DFT results

DFT-r2SCAN run on amorphous Ga-Zn oxide (Ga:Zn = 2:1), 12 O atoms (those within 4 Å of the defect) at an O vacancy (charge 0; the missing O was bonded to 3 Ga; nearest metals Ga at 1.3 Å, Ga at 1.8 Å, Ga at 2.9 Å, Zn at 3.4 Å and Ga at 3.5 Å) (remark: not checked against measurements; a learned potential made the glass; includes a lasting rearrangement of the glass) finished: mean O 1s binding energy shift in the initial-state approximation, relative to the same atoms without the defect = -0.07 eV
DFT-r2SCAN run on amorphous In-Ga oxide (In:Ga = 1:1), 14 O atoms (those within 4 Å of the defect) at interstitial H (charge -1; as H on metal; nearest metals In at 1.8 Å, Ga at 2.9 Å, Ga at 3.0 Å, Ga at 3.2 Å and Ga at 3.3 Å) (remark: not checked against measurements; a learned potential made the glass; usually not the lowest form at this charge; without the cell's charged background, about 0.2 eV higher per unit of positive charge) finished: mean O 1s binding energy shift in the initial-state approximation, relative to the same atoms without the defect = -0.19 eV
DFT-r2SCAN run on amorphous In-Zn oxide (In:Zn = 1:5), 14 O atoms (those within 4 Å of the defect) at an O vacancy holding one H (charge +1; as H on metal; the missing O was bonded to 1 In and 3 Zn; nearest metals Zn at 2.0 Å, Zn at 2.2 Å, In at 2.6 Å, Zn at 2.7 Å and Zn at 3.2 Å) (remark: not checked against measurements; a learned potential made the glass; without the cell's charged background, about 0.2 eV higher per unit of positive charge) finished: mean O 1s binding energy shift in the initial-state approximation, relative to the same atoms without the defect = 0.13 eV
DFT-r2SCAN run on amorphous Ga-Zn oxide (Ga:Zn = 1:2), 21 non-hydroxyl O atoms (those within 4 Å of the defect) at an O vacancy holding two H (charge +2; as one H on metal and a hydroxyl; the missing O was bonded to 1 Ga and 3 Zn; nearest metals Zn at 1.7 Å, Zn at 2.0 Å, Zn at 2.9 Å, Ga at 3.0 Å and Zn at 3.1 Å) (remark: not checked against measurements; a learned potential made the glass; includes a lasting rearrangement of the glass; without the cell's charged background, about 0.2 eV higher per unit of positive charge) finished: mean O 1s binding energy shift in the initial-state approximation, relative to the same atoms without the defect = 0.09 eV
DFT-r2SCAN run on a-In-Ga-O (cation ratio In:Ga = 1:2), 12 O atoms (those within 4 Å of the defect) at an O vacancy (charge +2; the missing O was bonded to 2 Ga; nearest metals Ga at 1.9 Å, Ga at 2.7 Å, Ga at 2.8 Å, In at 2.8 Å and Ga at 3.1 Å) (remark: not checked against measurements; a learned potential made the glass; without the cell's charged background, about 0.2 eV higher per unit of positive charge) finished: mean O 1s binding energy shift in the initial-state approximation, relative to the same atoms without the defect = -0.01 eV
DFT-r2SCAN run on amorphous Ga-Zn oxide (Ga:Zn = 5:1), 12 O atoms (those within 4 Å of the defect) at an O vacancy (charge +2; the missing O was bonded to 3 Ga; nearest metals Ga at 1.5 Å, Ga at 2.0 Å, Ga at 2.8 Å, Ga at 3.0 Å and Ga at 3.4 Å) (remark: not checked against measurements; a learned potential made the glass; without the cell's charged background, about 0.2 eV higher per unit of positive charge) finished: mean O 1s binding energy shift in the initial-state approximation, relative to the same atoms without the defect = -0.29 eV
DFT-r2SCAN run on amorphous In-Ga-Zn oxide (In:Ga:Zn = 10:1:1), 10 non-hydroxyl O atoms (those within 4 Å of the defect) at interstitial H (charge -1; as a hydroxyl; nearest metals In at 2.7 Å, In at 2.8 Å, Zn at 2.9 Å, In at 3.2 Å and In at 3.3 Å) (remark: not checked against measurements; a learned potential made the glass; it may ionize in a larger cell; metals trap two of the electrons, and in HSE06 such forms are almost never as stable as charge +1; without the cell's charged background, about 0.2 eV higher per unit of positive charge) finished: mean O 1s binding energy shift in the initial-state approximation, relative to the same atoms without the defect = -0.08 eV
DFT-r2SCAN run on non-crystalline In–Ga–Zn oxide with [In]:[Ga]:[Zn] = 2:3:1, 11 O atoms (those within 4 Å of the defect) at an O vacancy (charge 0; the missing O was bonded to 2 In and 1 Ga; nearest metals Ga at 1.5 Å, In at 2.4 Å, In at 2.5 Å, Zn at 2.9 Å and Ga at 2.9 Å) (remark: not checked against measurements; a learned potential made the glass) finished: mean O 1s binding energy shift in the initial-state approximation, relative to the same atoms without the defect = -0.01 eV
DFT-r2SCAN run on amorphous In-Zn oxide (In:Zn = 2:1), 22 non-hydroxyl O atoms (those within 4 Å of the defect) at an O vacancy holding two H (charge +2; as one H on metal and a hydroxyl; the missing O was bonded to 2 In and 2 Zn; nearest metals Zn at 2.2 Å, In at 2.2 Å, Zn at 2.3 Å, In at 2.6 Å and In at 2.9 Å) (remark: not checked against measurements; a learned potential made the glass; includes a lasting rearrangement of the glass; without the cell's charged background, about 0.2 eV higher per unit of positive charge) finished: mean O 1s binding energy shift in the initial-state approximation, relative to the same atoms without the defect = 0.11 eV
DFT-r2SCAN run on a-In-Ga-O (cation ratio In:Ga = 2:1), 12 O atoms (those within 4 Å of the defect) at interstitial H (charge -1; as H on metal; nearest metals In at 1.9 Å, In at 1.9 Å, Ga at 2.3 Å, In at 3.2 Å and Ga at 3.3 Å) (remark: not checked against measurements; a learned potential made the glass; usually not the lowest form at this charge; without the cell's charged background, about 0.2 eV higher per unit of positive charge) finished: mean O 1s binding energy shift in the initial-state approximation, relative to the same atoms without the defect = -0.06 eV
DFT-r2SCAN run on In2O3 in the amorphous phase, 11 non-hydroxyl O atoms (those within 4 Å of the defect) at interstitial H (charge +1; as a hydroxyl; nearest metals In at 2.6 Å, In at 2.7 Å, In at 2.7 Å, In at 2.9 Å and In at 2.9 Å) (remark: not checked against measurements; a learned potential made the glass; without the cell's charged background, about 0.2 eV higher per unit of positive charge) finished: mean O 1s binding energy shift in the initial-state approximation, relative to the same atoms without the defect = 0.14 eV
DFT-r2SCAN run on a-In-Ga-O (cation ratio In:Ga = 3:1), 12 O atoms (those within 4 Å of the defect) at an O vacancy (charge +2; the missing O was bonded to 4 In; nearest metals In at 2.5 Å, In at 2.6 Å, In at 2.7 Å, In at 2.8 Å and Ga at 2.9 Å) (remark: not checked against measurements; a learned potential made the glass; without the cell's charged background, about 0.2 eV higher per unit of positive charge) finished: mean O 1s binding energy shift in the initial-state approximation, relative to the same atoms without the defect = 0.07 eV
DFT-r2SCAN run on non-crystalline In–Ga–Zn oxide with [In]:[Ga]:[Zn] = 3:1:1, 12 O atoms (those within 4 Å of the defect) at an O vacancy holding one H (charge -1; as H on metal; the missing O was bonded to 2 In and 2 Zn; nearest metals Zn at 1.7 Å, In at 2.2 Å, Zn at 2.3 Å, In at 2.6 Å and Zn at 3.7 Å) (remark: not checked against measurements; a learned potential made the glass; it may ionize in a larger cell; metals trap two of the electrons, and in HSE06 such forms are almost never as stable as charge +1; without the cell's charged background, about 0.2 eV higher per unit of positive charge) finished: mean O 1s binding energy shift in the initial-state approximation, relative to the same atoms without the defect = -0.20 eV
DFT-r2SCAN run on non-crystalline In–Ga–Zn oxide with [In]:[Ga]:[Zn] = 1:2:1, 11 O atoms (those within 4 Å of the defect) at interstitial H (charge -1; as H on metal; nearest metals Ga at 1.6 Å, In at 2.1 Å, Zn at 2.9 Å, Zn at 3.4 Å and Zn at 3.4 Å) (remark: not checked against measurements; a learned potential made the glass; usually not the lowest form at this charge; includes a lasting rearrangement of the glass; without the cell's charged background, about 0.2 eV higher per unit of positive charge) finished: mean O 1s binding energy shift in the initial-state approximation, relative to the same atoms without the defect = -0.10 eV
DFT-r2SCAN run on a-In-Ga-O (cation ratio In:Ga = 1:5), 14 non-hydroxyl O atoms (those within 4 Å of the defect) at interstitial H (charge -1; as a hydroxyl; nearest metals Ga at 2.3 Å, Ga at 2.7 Å, Ga at 2.7 Å, Ga at 2.7 Å and In at 2.8 Å) (remark: not checked against measurements; a learned potential made the glass; metals trap two of the electrons, and in HSE06 such forms are almost never as stable as charge +1; includes a lasting rearrangement of the glass; without the cell's charged background, about 0.2 eV higher per unit of positive charge) finished: mean O 1s binding energy shift in the initial-state approximation, relative to the same atoms without the defect = -0.02 eV
PBEsol on HSE06 geometries run on amorphous SiO2 on β-Ga2O3(001), model's 2 O atoms bonded to two Ga in the β-Ga2O3 in a stack (remark: atoms' shifts narrowly missed their lab check; one small model of the interface) finished: mean initial-state O 1s binding-energy shift (relative to the mean line inside the β-Ga2O3) = -1.33 eV, lowest initial-state O 1s binding-energy shift (relative to the mean line inside the β-Ga2O3) = -1.87 eV, highest initial-state O 1s binding-energy shift (relative to the mean line inside the β-Ga2O3) = -0.79 eV
DFT-r2SCAN run on amorphous In-Ga-Zn oxide (In:Ga:Zn = 1:4:1), 14 O atoms (those within 4 Å of the defect) at an O vacancy holding one H (charge -1; as H on metal; the missing O was bonded to 2 Ga and 1 Zn; nearest metals Ga at 1.5 Å, Ga at 1.5 Å, Zn at 2.1 Å, Zn at 3.5 Å and Zn at 3.6 Å) (remark: not checked against measurements; a learned potential made the glass; metals trap two of the electrons, and in HSE06 such forms are almost never as stable as charge +1; without the cell's charged background, about 0.2 eV higher per unit of positive charge) finished: mean O 1s binding energy shift in the initial-state approximation, relative to the same atoms without the defect = -0.14 eV
DFT-r2SCAN run on a-In-Zn-O (cation ratio In:Zn = 1:3), 18 O atoms (those within 4 Å of the defect) at an O vacancy with one H 3.9 Å away (charge -1; as H on metal; the missing O was bonded to 1 In and 3 Zn; the metals nearest to the vacant site are Zn at 1.5 Å, Zn at 1.7 Å, Zn at 1.8 Å, Zn at 2.6 Å and Zn at 2.9 Å) (remark: not checked against measurements; a learned potential made the glass; metals trap two of the electrons, and in HSE06 such forms are almost never as stable as charge +1; without the cell's charged background, about 0.2 eV higher per unit of positive charge) finished: mean O 1s binding energy shift in the initial-state approximation, relative to the same atoms without the defect = -0.06 eV
DFT-r2SCAN run on amorphous Ga-Zn oxide (Ga:Zn = 1:1), 12 O atoms (those within 4 Å of the defect) at an O vacancy holding one H (charge +1; as H on metal; the missing O was bonded to 1 Ga and 3 Zn; nearest metals Ga at 1.9 Å, Zn at 2.1 Å, Zn at 2.7 Å, Ga at 2.8 Å and Zn at 3.1 Å) (remark: not checked against measurements; a learned potential made the glass; without the cell's charged background, about 0.2 eV higher per unit of positive charge) finished: mean O 1s binding energy shift in the initial-state approximation, relative to the same atoms without the defect = 0.08 eV